Simulation summary

gaseous RuO2Cl2⁻, doublet, anion of: dichlorodioxoruthenium | B2GP-PLYP-D3(BJ)//ωB97X-D3(BJ) | electronic energy of the quartet relative to the doublet 0.21 eV
gas-phase reaction GaMe2(NEtMe) → GaMe(NEtMe) + Me | CCSD(T)//PBE0-D3(BJ) (remark: not checked against measurements) | bond dissociation enthalpy at 298 K 324.2 kJ/mol
amorphous InGaZnO4 of low density (4.75 g/cm³), O atom (bonded to 2 Ga and 1 Zn; 2.82 Å from the defect) at an O vacancy (charge 0; the missing O was bonded to 1 In and 2 Zn; nearest metals In at 2.0 Å, Zn at 2.2 Å, Zn at 2.6 Å, Ga at 3.1 Å and Ga at 3.3 Å) | LAK on r2SCAN geometries (remark: such values missed their lab check; a learned potential made the glass; includes a lasting rearrangement of the glass) | quadrupole coupling C_Q of ¹⁷O 4.11 MHz
P-4m2 Si3Ge doped with 1.5×10²¹ cm⁻³ B (4.17% of the Si sites), ordered alloy, periodic array of neutral dopants, site beside 4 Si, at the undoped r2SCAN lattice, site symmetry -42m, no spin-orbit coupling | LAK on r2SCAN geometries (remark: not checked against measurements; another form is close in energy, and other methods may prefer it) | energy of the conduction valley at 0.33 of the way from Γ to Z relative to the band edge (undoped host) 0.156 eV | change on doping in the energy of the conduction valley at 0.33 of the way from Γ to Z relative to the band edge 0.073 eV
anatase TiO2 (I41/amd), C on Ti's site | r2SCAN (remark: this charge state isn't settled) | Bader charge of the C atom (defect charge +4) 2.37 e | Bader charge of the C atom (defect charge +3) 2.37 e | Bader charge of the C atom (defect charge 0) 2.37 e
Cl* on Al-terminated RuAl(100), 1.4 chlorine atoms per square nanometre, energetically most favourable site | rev-vdW-DF2 | largest displacement of a host atom 0.22 Å | strain energy of the host lattice 0.13 eV
gas-phase reaction Ti(SH)4 → Ti(SH)3 + SH | ωB97M-V//PBE0-D3(BJ) (remark: not checked against measurements; unsure, as CCSD(T) disagrees) | bond dissociation enthalpy at 298 K 276.8 kJ/mol | Gibbs energy of reaction at 298 K and 1 bar 224 kJ/mol | Gibbs energy of reaction at 500 K and 1 bar 189 kJ/mol | Gibbs energy of reaction at 700 K and 1 bar 154 kJ/mol
CF3I adsorbed on the bare (111) facet of Cu, molecularly adsorbed at 1.14 per nm² | r2SCAN+rVV10 | net Bader charge on the adsorbate -0.09 e | work function change on adsorption -0.34 eV
amorphous oxide with a metal composition of In:Ga:Zn = 2:2:1, Ga atom (bonded to 5 O; 3.04 Å from the defect) at interstitial H (charge +1; as a hydroxyl; nearest metals Zn at 2.3 Å, Zn at 2.5 Å, In at 2.7 Å, Ga at 2.9 Å and Ga at 3.0 Å) | LAK on r2SCAN geometries (remark: such values missed their lab check; a learned potential made the glass; includes a lasting rearrangement of the glass) | quadrupole coupling C_Q of ⁷¹Ga -10.3 MHz
monoclinic ZrO2 (P21/c), Cu on Zr's site, charge +1, spin 1, about C1 symmetry, nucleus: Zr with 7 O at 2.04 to 2.36 Å, 2.36 Å from the atom with the most spin | r2SCAN on HSE06 geometries (remark: hardly checked against measurements for such a metal; a lower, rearranged state exists; the isotropic part is numerically unsure by about 3 MHz; the isotropic part lacks core polarization; in a test radical the isotropic part was over 25% off the all-electron value) | isotropic ⁹¹Zr hyperfine coupling a 9.02 MHz
a-SiO2 with a surface OH coverage of 4.1 per nm², reaction OH* + Si(nBu)(OH)3 → C4H11O3Si* + H2O (Si(nBu)(OH)3 = butyltrihydroxysilane), in-plane cell area 1.45 nm² | ωB97M-V//r2SCAN+rVV10 (remark: r2SCAN+rVV10 missed its lab check on barriers; one patch of a glass that a learned potential made; the adsorbed and transition states count from slightly different forms of the surface; the reference surface relaxed to a lower form; the slab has a lower form) | activation barrier (from the adsorbed state) 1.53 eV
Si0.5Ge0.5(100)-2×1 with one H per dimer atom, post-replacement of 1.6 H/nm² with I, 1.23 nm² slab cell | r2SCAN+rVV10 (remark: one random arrangement of the alloy; this method missed its lab check on level shifts) | shift of the vacuum level from the unmodified surface (against the potential deep in the slab) 0.53 eV
gas-phase ion-pair formation e⁻ + AlHMe → AlMe⁺ + H⁻ + e⁻ | r2SCAN-D4//ωB97X-D3(BJ) (remark: not checked against measurements) | thermochemical threshold energy at 0 K 9.08 eV
Ir(MeCp)(COD)/N2O process for thermal ALD of Ir on Ir(111), doses: 10 Pa for 2 s then 100 Pa for 10 s, with 5 s purges, cod: 1,5-cyclooctadiene | a mean-field microkinetic model on r2SCAN+rVV10//rev-vdW-DF2 (worse than guessing on published processes) (remark: this model missed its lab check; the model has no sink for the precursor's carbon, so any that stays limits growth; no growth of Ir, with solid C favoured; that may be false, as this functional puts deposition too far uphill) | net Ir growth per cycle (100 °C) 0.00 atoms/nm² | net Ir growth per cycle (200 °C) 0.00 atoms/nm² | net Ir growth per cycle (300 °C) 0.13 atoms/nm²
SiClI2 adsorbed on Si-terminated CoSi2(111) | rev-vdW-DF2 | shortest bond from adsorbate Si to surface Co 2.25 Å | shortest bond from adsorbate Si to surface Si 2.87 Å | Cl-Si bond length within the adsorbate 2.11 Å | longest Si-I bond length within the adsorbate 2.56 Å
Ge-Ge scission by OH⁻(aq) (Ge model cluster: GeH2F-GeH3), plus 3 explicit H2O, etchant conc. 1 M, proceeding associatively | ωB97M-V/SMD//B3LYP-D4 (remark: this method missed its lab check; no saddle was found, so a constrained structure stands in for it) | electronic energy of the first transition state relative to the separated reactants (Ge-O forms) -19.8 kJ/mol | electronic energy of the second transition state relative to the separated reactants (Ge-Ge breaks) -3.9 kJ/mol
gas-phase dissociation ZnMe2(OMe2) → ZnMe2 + Me2O | r2SCAN-D4//ωB97X-D3(BJ) (remark: not checked against measurements) | bond dissociation energy at 0 K 0.25 eV
polar orthorhombic HfO2 (Pca21, #29), diffusion of interstitial C, path: the lowest for long-range travel along one line, charge +4 | HSE06 (remark: a rival form or path lies close; not checked against measurements) | migration volume (positive if pressure raises the barrier) -2.9 Å³ | slope of the migration barrier with tensile biaxial strain in the (001) plane 53 meV/% | slope of the migration barrier with tensile strain under uniaxial stress along [100] 40 meV/%
the gas-phase dissociative ionization e⁻ + Ga(GeH3)Cl2 → Ga(GeH3)Cl⁺ (rearranged) + Cl + 2 e⁻ | ωB97M-V//ωB97X-D3(BJ) (remark: not checked against measurements) | thermochemical threshold energy at 0 K 10.45 eV
NiAl intermetallic (Pm-3m, #221), Ta substitutional on Al (TaAl) | RPBE (remark: not checked against measurements) | formation energy relative to that of Ta's most stable site (extreme Ni-rich limit, where a native defect costs no energy) 0.00 eV | formation energy relative to that of Ta's most stable site (extreme Al-rich limit, where a native defect costs no energy) 0.00 eV | formation energy relative to that of Ta's most stable site (chemical potentials midway between their two extremes) 0.00 eV
amorphous WO3 with 4.1 OH per nm² (a model of tungsten's native oxide), HfCl4 adsorbed on a full inhibitor layer of bis(dimethylamino)dimethylsilane (bound by SiMe2(NMe2)2 + 2 H* → SiC4H13N* + C2H7N; 2.0 per nm²), less one molecule per cell,, 1.46 nm² cell | r2SCAN+rVV10 (remark: not checked against measurements; one patch of a glass that a learned potential made) | molecular adsorption energy (negative if bound) -2.06 eV
Ni2Si (Pnma), (111) surface, outer planes as cut: Si/Ni/Ni/Ni at depths of 0.0/0.6/0.7/0.9 Å, axes: 5.0 × 3.7 × 7.0 Å | RPBE//rev-vdW-DF2 (remark: not checked against measurements) | work function 4.72 eV [observed: Ni2Si (Pnma): work function 4.94 eV]
pristine p(2×2)-reconstructed Si(100) with buckled dimers, C atom (bonded to H and 2 C, and to Si of the surface) of intact adsorbed CoCp(CO)2, adsorbate coverage of 0.85 per nm² | HSE06 ΔSCF on r2SCAN+rVV10 geometries (remark: its lab check passed, but had no case like this; partly dissociated, with a bond stretched by over 18%) | core-level C 1s binding energy (from the vacuum level of the adsorbate-free surface, calibrated to one measured line) 289.56 eV
ZnCl2/hydroxylated α-Al2O3(0001), bridging OH density 15.3 nm⁻², molecularly adsorbed at 0.73 per nm² | HSE06-D3//r2SCAN+rVV10 (remark: not checked against measurements) | adsorption energy (negative if bound) -2.01 eV